Q: What does r²SCAN give for a neutral Y vacancy defect (next to 2 Ca and 10 Y) in tetragonal CaY8 [I4/mmm] (Y-rich case, periodic cell with 27 atoms)?
A: The defect formation energy is 1.53 eV.

Task: estimate the HSE result for the rhombohedral MgScPd4Sn2(11-20) surface [R-3m] (9.1 Å slab).
Answer: electronic density of states near the Fermi level (within about 0.2 eV) 0.388 states/eV per atom

Task: estimate the r²SCAN+D3(BJ)-ATM result for a neutral Ti vacancy (16-fold site) in Ti7Al6 [R-3m] (52-atom cell, Ti-rich).
Answer: defect formation energy 3.01 eV

Q: What does PET-MAD-S 1.6 (machine-learned potential) give for orthorhombic CaPd2Sn [Pmmn] (remark: without LO-TO splitting)?
A: The highest optical phonon frequency at Γ is 204 cm⁻¹.